First-principles data

Within r2SCAN, Nb$_{12}$In$_{3}$Sn [#47] is found to have a net spin moment (with spin-orbit coupling) of 0.00 μB per formula unit.